* orthorhombic NiYSe (Amm2): PBEsol+DMFT theoretical Eg 0.00 eV